tetragonal Ca2YRe2Co2Si4 [I-4m2] by r2SCAN meta-GGA => volume per atom 18.1 Å³/atom
tetragonal NaLa2Sb2Se2I [P4/nmm] by r2SCAN+rVV10 => volume per atom 28.6 Å³/atom
orthorhombic KNpO4 [Cmmm] by HSE06 hybrid DFT => calculated Eg^dir 2.89 eV
Ti5Mo2Zn2C6 [R-3m] by r2SCAN meta-GGA => energy relative to competing phases 10 meV atom⁻¹, density of states at the Fermi level 0.22 per eV per atom
rhombohedral Ba3SnSeS3 [R3m] by r2SCAN meta-GGA => calculated density 4.40 g/cm³, energy relative to competing phases 20 meV atom⁻¹, atomization energy per atom 4.53 eV per atom
orthorhombic Ba3Ag8 [Immm] by r2SCAN meta-GGA => volume per atom 27.8 Å³/atom
tetragonal NbV3Re4 [I4/mmm] by r2SCAN meta-GGA => compression modulus 294 GPa
Ti24TaN26 [P3m1] by r2SCAN meta-GGA => rigidity modulus 198 GPa, tensile modulus 485 GPa
(111)-oriented cubic Fe3Pt surface [Pm-3n] by r2SCAN meta-GGA => surface formation energy 2.32 J/m^2
hexagonal Zr2N2Te [P63/mmc] by r2SCAN+rVV10 => rigidity modulus 68 GPa, tensile modulus 177 GPa
rhombohedral Hf3Hg2N2 [R-3m] by r2SCAN meta-GGA => compression modulus 157 GPa
triclinic GeV2O6 [P-1] by r2SCAN+U => volume per atom 10.3 Å³/atom